Calculated properties

Q: What does PBEsol on r²SCAN geometries give for vanadium diffusion by exchange with a vacancy in Ta₂C [P3̄m1] (Ta-site substitutional–vacancy pair, vacancy also on the Ta site) (remark: not checked against measurements)?
A: The vacancy–solute binding energy, positive for attraction is 0.09 eV.

Task: estimate the r²SCAN+rVV10 result for a neutral B atom on In's site in clean InP(001)-2×4 with mixed dimers (2.77 nm² cell) (remark: includes a rearrangement of the surface).
Answer: Bader charge of the B atom (in the second atomic layer (a fourfold site next to one cation)) 0.44 e

Q: What does r²SCAN+rVV10 give for an α-In₂Se₃-type AlInSe₃ monolayer ordered Se-Al-Se-In-Se upward (centred-middle-anion AbCaB stacking, both metals sixfold, clamped to the polar lattice, referenced to the polar form with its fourfold metal below) (remark: not checked against measurements)?
A: The energy measured from that of the polar configuration is 335.28 meV per 5-atom cell.

Task: estimate the r²SCAN+rVV10 result for the band of the rock of CH3 bonded to N (2 modes per cell) at the reacting site after the step NMe2* → NMe* + CH3* (earlier: NMe2 is adsorbed alone) on pristine Mo(110) slab (lateral cell size 1.1 nm²) (remark: not checked against measurements; the product may have lower forms).
Answer: integrated IR absorption intensity per cell, polarised along the surface normal 0.0 km/mol

Q: What does optB88-vdW on rev-vdW-DF2 geometries give for an ordered monolayer of the sulfonic acid C8H18O3S (R-SO3H → RSO3* + H*, R = octyl, H* on a surface anion) on bare (100) surface of MgO (coverage 3.25 molecules nm⁻², 2 per surface cell) (remark: not checked against measurements)?
A: The grafting energy per molecule from the vapour onto the ungrafted surface (favourable when negative) is -3.03 eV.

Q: What does r2SCAN give for an extra Au atom in organosilicate glass (SiCOH) with CH2 as a quarter of its bridges (charge +1, Fermi level at mid-gap, mean over cells' lowest sites) (remark: not checked against measurements; the glass is a bond-switching model)?
A: The solution energy relative to bulk Au is 3.45 eV and the solution energy relative to a free Au atom is 0.02 eV.

Task: estimate the r2SCAN result for a defect pair of Mg substituting for Si and H at an interstitial site in 4H-SiC (lowest-energy structure taken separately for each charge) (remark: not checked against measurements).
Answer: trap level Et − Ev (0/−1) 0.49 eV, dε(0/-1)/dP, referenced to the VBM 2 meV/GPa and d(EC − ET)/dp, 0/-1 level 1 meV/GPa

Q: What does r²SCAN on HSE06 geometries give for a defect pair of B substituting for Al and Hf substituting for Al in AlN (charge 0, spin 1/2, about C1 symmetry, nucleus: Al with 4 N at 1.88 to 1.95 Å, 2.87 Å from the atom with the most spin) (remark: the sign means little, as η is near 1)?
A: The ²⁷Al quadrupolar coupling constant is 3.83 MHz.

Task: estimate the harmonic transition-state theory on RPBE//rev-vdW-DF2 result for the reaction Ni(tmeda)Cl2* → NiCl2* + tmeda* on Ni/Si-terminated NiSi(111) precovered with 5.2 CH3 per nm² (1.54 nm² cell, tmeda: tetramethylethylenediamine) (remark: DFT didn't follow the whole path; may be too fast, as any rise to the separated fragments isn't counted; may be bound too weakly, as this method favours another spin; the reactant is unbound in this method, so this means little).
Answer: log10 of the forward rate constant in s⁻¹ at 200 °C -2.8, log10 of the forward rate constant in s⁻¹ at 300 °C -0.1 and log10 of the forward rate constant in s⁻¹ at 400 °C 1.9

Task: estimate the HSE06-D3(BJ)//r²SCAN+rVV10 result for the etch step COF2(g) → COF (on 1 As) + F (on 1 Ga) (COF2 breaking its C-F bond) on bare GaAs(110) (1.35 nm² cell) (remark: its k-points omit Γ, so the gap may be too wide; the saddle covers only a later part of the step).
Answer: calculated electronic gap of the thin slab model at the TS geometry, counting surface states 2.03 eV

Q: What does PBEsol ΔSCF on r²SCAN geometries give for a defect pair of C substituting for B and C substituting for B in c-BN (charge 0, atom: C with 3 N at 1.47 Å and 1 C at 1.53 Å, part of the defect) (remark: such values missed their lab check)?
A: The C 1s core-level binding energy shift relative to substitutional C on the N site in charge state -1 is 7.45 eV.

Task: estimate the PBEsol ΔSCF on r²SCAN+rVV10 geometries result for a surface In atom (bonded to 3 P, and to N of the adsorbate; 0.4 Å below the adsorbate-free surface's top heavy atom) beside the adsorbed product of the step Ti(NMe2)4 → Ti(NMe2)3* + NMe2* on clean (110) surface of InP (adsorption density 0.68 nm⁻²) (remark: its lab check passed, but had no case like this; its calibration, in a metal, may not carry over; the product may have lower forms).
Answer: In 3d5/2 BE (vs. E_vac of the adsorbate-free surface, one-point calibration to experiment) 449.08 eV

Q: What does r2SCAN give for an O atom (bonded to 2 Ga and 1 Zn; 2.85 Å from the defect) at an O vacancy holding one H (charge -1; as H on metal; the missing O was bonded to 2 Ga and 2 Zn; nearest metals Ga at 1.6 Å, Ga at 2.1 Å, Zn at 2.4 Å, Zn at 3.3 Å and Zn at 3.4 Å) in amorphous Ga-Zn mixed oxide with a molar Ga-to-Zn ratio of 2:1 (remark: such values missed their lab check; a learned potential made the glass; metals trap two of the electrons; includes a lasting rearrangement of the glass)?
A: The C_Q(¹⁷O) is 5.41 MHz and the quadrupolar asymmetry parameter ηQ is 0.70.

Task: estimate the HSE06 result for interstitial oxygen near the interface between amorphous HfO₂ and the underlying amorphous InGa₃Zn₂O₈ (0.7 Å from interface 1 in a-HfO₂, bonded to 2 O for q = +2 and to 2 Hf + 2 Zn for q = -2) (remark: one site in one model; not converged with the cell's size; this method missed its lab check).
Answer: thermodynamic charge-state transition energy (+2/+1) measured from the valence band top of amorphous InGa₃Zn₂O₈ 1.24 eV, trap level (+2/+1) below EC of a-InGa₃Zn₂O₈ 1.62 eV, thermodynamic charge-state transition energy (+2/+1) measured from the valence band top of amorphous HfO₂ 0.69 eV and trap level (+2/+1) below EC of a-HfO₂ 4.87 eV

Task: estimate the PBEsol on r²SCAN geometries result for platinum impurity atoms dissolved in RhAl [Pm3̄m] (element-rich limits at μi = μi(pure element) or where a vacancy formation energy reaches zero, other compounds neglected) (remark: the same calculation in r2SCAN missed its lab check; this route is in doubt).
Answer: equilibrium activation energy Q for diffusion via Rh vacancies in the Rh-rich limit, measured from its lowest-energy site 5.75 eV, activation energy for Al-vacancy-mediated diffusion at equilibrium under Rh-rich conditions, referenced to the most stable site 2.68 eV, activation energy for Rh-vacancy-mediated diffusion at equilibrium under Al-rich conditions, referenced to the most stable site 3.36 eV and equilibrium activation energy Q for diffusion via Al vacancies in the Al-rich limit, measured from its lowest-energy site 8.02 eV

Q: What does rev-vdW-DF2 give for solid Fe(C5H7O3)3 (C5H7O3 has SMILES COC(=O)C=C(C)[O-]) (molecular solid in P1̄, primitive cell of 2 formula units, assumed to pack like the corresponding aluminum compound) (remark: this method missed its lab check on differences between like compounds; probably too high, as the crystal has no thermal expansion or disorder)?
A: The Δ_subS at 298 K and 1 bar is 276 J/(mol K).

Task: estimate the HSE06 ΔSCF on r²SCAN geometries result for a hydroxyl's O at an O vacancy holding two H (charge +2) in amorphous InGaZnO_x (In/Ga/Zn molar ratio 3/2/1) (remark: a learned potential made the glass).
Answer: 1-sigma scatter of the oxygen 1s core-electron binding energy shift (ΔCEBE) across 8 sites 0.35 eV

Task: estimate the harmonic transition-state theory on RPBE//rev-vdW-DF2 result for the dissociation of adsorbed H₂O₂ into 2 adsorbed OH on Rh(111) with 3.0 preadsorbed PF₃ per nm² (simulation cell of 1.01 nm² in the surface plane) (remark: any barrier to entering the layer is left out).
Answer: log10 of the probability of reaction per impinging gas molecule at 300 °C, provided the layer does not block it -5.2

Task: estimate the PBEsol on r²SCAN geometries result for Cr migration by the interstitial mechanism in W2C [P-31m] (remark: not checked against measurements).
Answer: migration energy in the (001) plane 1.17 eV, migration barrier in all three dimensions 1.85 eV and formation energy of the highest transition state for Cr migration, referenced to bulk Cr 5.22 eV

Task: estimate the r²SCAN ΔSCF on r²SCAN+rVV10 geometries result for a C atom (bonded to H and 3 F) of intact adsorbed CHF3 on amorphous HfO₂ bearing 6.7 fluorine atoms per square nanometer (adsorption density 0.84 nm⁻²) (remark: not checked against measurements; one small patch, and a learned potential made the glass; the surface is metastable, as it has a lower form).
Answer: C 1s initial-state CLS relative to the C bonded to H and 3 F in the free CHF₃ molecule 1.03 eV

Task: estimate the r²SCAN+rVV10 result for a C atom (in CO; bonded to O, and to C and Si of the surface) of reacted CO (turned into C2H3O (with CH3 from the slab, on Si)) on a-SiO₂ terminated by OSi(CH3)3 (2.1 nm⁻²) and OH (2.1 nm⁻²) (adsorption density 0.69 nm⁻²) (remark: one small patch, and a learned potential made the glass; the surface is metastable, as it has a lower form; other products may be lower).
Answer: d(C–O) 1.22 Å, distance from C to the surface C atom it is bonded to 1.50 Å, bond length between adsorbate C and surface Si 1.92 Å and height relative to the topmost heavy atom of the surface before adsorption -0.3 Å

Task: estimate the optB88-vdW//rev-vdW-DF2 result for the surface step Al(CH₃)₂* + ZrCl₄* → Al(CH₃)₂Cl* + ZrCl₃* at the Al-terminated (110) facet of D0_23-type ZrAl₃ (remark: the same calculation in rev-vdW-DF2 missed its lab check).
Answer: activation energy relative to the separately adsorbed reactants 0.82 eV

Q: What does PBE0-D4//rev-vdW-DF2 give for solid Ca(dme)(C5H5)2 (molecular crystal, space group Fdd2, 2 formula units per primitive cell) (remark: the same calculation in rev-vdW-DF2 missed its lab check on differences between like compounds; melting and decomposition are ignored; this method overstates metal-organics' vapor pressures, on average over tenfold)?
A: The log10(p_vap/Pa) at 25 °C is -3.2, the log10(p_vap/Pa) at 150 °C is 2.7, the log10(p_vap/Pa) at 200 °C is 4.1, the log10(p_vap/Pa) at 250 °C is 5.3 and the equilibrium sublimation temperature at p = 1 Torr is 407 K.

Q: What does binary-encounter-Bethe (BEB) theory on G0W0 levels//ωB97X-D3(BJ) give for gaseous SbOF (name: fluorooxoantimony) (remark: not checked against measurements)?
A: The k_ion (Maxwellian electrons, kBT = 2 eV) is 1.1e-16 m³/s, the k_ion (Maxwellian electrons, kBT = 3 eV) is 1.1e-15 m³/s, the k_ion (Maxwellian electrons, kBT = 5 eV) is 7.8e-15 m³/s and the k_ion (Maxwellian electrons, kBT = 10 eV) is 4.3e-14 m³/s.

Task: estimate the binary-encounter-Bethe (BEB) theory on G0W0 levels//ωB97X-D3(BJ) result for gaseous Mo(NtBu)Cl2 (name: (tert-butylimido)dichloromolybdenum) (remark: not checked against measurements).
Answer: electron-impact total ionization cross section (TICS) at 70 eV 25.5 Å², electron-impact total ionization cross section (TICS) at 100 eV 24.7 Å², electron-impact total ionization cross section (TICS) at 200 eV 19.4 Å², electron-impact total ionization cross section (TICS) at 500 eV 11.3 Å² and electron-impact total ionization cross section (TICS) at 1000 eV 6.81 Å²

Task: estimate the transition-state theory on PBEsol with r²SCAN+rVV10's prefactor result for a single W adatom on Cu(111) with Au in a quarter of its top layer (remark: not checked against measurements; the added element's arrangement is assumed).
Answer: single-path hopping rate in the most favorable direction at 25 °C 3.3e+08 s⁻¹, single-path hopping rate in the most favorable direction at 100 °C 1.8e+09 s⁻¹, single-path hopping rate in the most favorable direction at 250 °C 1.2e+10 s⁻¹ and single-path hopping rate in the most favorable direction at 400 °C 3.6e+10 s⁻¹

Q: What does LAK on r²SCAN geometries give for Hg-substituted InAs (F-43m, In-site dopant fraction 6.25%, dopant concentration 1.1×10²¹ cm⁻³) (ordered doping with neutral centers, lattice parameters constrained to undoped r2SCAN+rVV10 values, excluding spin-orbit coupling) (remark: not checked against measurements)?
A: The EV(doped) − EV(undoped) with the host cores aligned is 0.185 eV, the Bloch spectral weight of the VB edge is 93 %, the Hg character of the VBM is 5.7 %, the EC(doped) − EC(undoped) with the host cores aligned is 0.044 eV, the remaining spectral weight at the bottom of the conduction band is 100 % and the Hg share of the CB edge is 3.0 %.

Task: estimate the r2SCAN result for an O atom (bonded to 2 Ga and 1 Zn; 3.10 Å from the defect) at an O vacancy holding one H (charge +1; as H on metal; the missing O was bonded to 1 Ga and 2 Zn; nearest metals Zn at 2.0 Å, Ga at 2.1 Å, Zn at 2.3 Å, Ga at 2.9 Å and Ga at 3.2 Å) in amorphous Ga-Zn mixed oxide with a molar Ga-to-Zn ratio of 1:1 (remark: not checked against measurements; a learned potential made the glass; without the cell's charged background, about 0.2 eV higher per unit of positive charge; with the core hole its sign may differ).
Answer: initial-state O 1s core-level binding energy shift relative to the O average in the defect-free film 0.36 eV and initial-state O 1s core-level binding energy shift relative to the same atom in the defect-free structure 0.65 eV

Q: What does r²SCAN molecular dynamics give for a recoiling Al atom in AlSb [F-43m] (bonded to 4 Sb, 144-atom cell at 0 K, kicked along [0.34 0.92 -1], 49° from pointing at a bonded neighbour, on a line that passes 1.1 Å from the Al atom 4.2 Å ahead, one trajectory after a recoil of 7.57 eV)?
A: The number of aluminum vacancies remaining is 1, the number of antimony vacancies remaining is 0.00, the number of displaced atoms remaining (interstitial, off-site or antisite) is 1, the number of same-species replacements is 0.00 and the final PKA distance d_final from its starting site is 5.2 Å.

Q: What does transition-state theory with Eckart tunneling on r²SCAN-D4//ωB97X-D3(BJ) give for the gas-phase abstraction Ir(cod)Cp + OH → Ir(cyclo[CH2CH2CHCHCH2CHCHCH])Cp + H2O (cod: 1,5-cyclooctadiene) (remark: not checked against measurements; overstated, as the saddle lies below the reactants)?
A: The log₁₀ of the rate coefficient in cm³ molecule⁻¹ s⁻¹ at 100 °C in the high-pressure limit is -9.3, the log₁₀ of the rate coefficient in cm³ molecule⁻¹ s⁻¹ at 200 °C in the high-pressure limit is -9.3, the log₁₀ of the rate coefficient in cm³ molecule⁻¹ s⁻¹ at 300 °C in the high-pressure limit is -9.7 and the log₁₀ of the rate coefficient in cm³ molecule⁻¹ s⁻¹ at 400 °C in the high-pressure limit is -10.1.

Q: What does DLPNO-CCSD(T)/CBS//B3LYP-D4 plus ωB97M-V/SMD solvation give for aqueous cleavage of the Si-P bond in Si(OH)₃-PH₂ (cluster model of phosphorus-doped silicon) by HF₂⁻ (microsolvated by 3 extra waters, 1 mol/L etchant, associative route) (remark: this method missed its lab check)?
A: The ΔG(separated reactants → reactant complex) at 25 °C is 12.8 kJ/mol, the relative Gibbs energy of TS1 (Si-F formation, 25 °C, separated reactants taken as zero) is 47.9 kJ/mol, the relative Gibbs energy of intermediate 1 (adduct, 25 °C, separated reactants = 0) is 35.8 kJ/mol, the ΔG‡(TS2) with respect to the separated reactants for Si–P bond scission at 25 °C is 42.2 kJ/mol, the free energy of intermediate 2, with the bond cleaved and a new group on the centre, relative to the isolated reactants at 25 °C is 23.2 kJ/mol and the TS3 free energy referenced to the free reactants (H transfer, 25 °C) is 30.9 kJ/mol.

Q: What does RPBE at r²SCAN's lattice give for a defect pair of C substituting for O and interstitial Ga in beta-Ga₂O₃ [C2/m] (charge +3, at a 3-fold site of O, C1 symmetry, local vibrational mode: the only one found about its light atoms) (remark: its lab check passed, but had no case like this)?
A: The harmonic vibrational frequency is 874 cm^-1.